Simulation summary

Within PBEsol, GaAl2AsSb2 (Imm2, #44) (remark: doubtful) is found to have an effective mass of electrons of 0.15 mₑ.
The (11-20) surface of Al2PSb (P3m1, #156) (d_slab = 6.1 Å) was studied in r²SCAN, where its surface energy γ equals 0.65 J/m².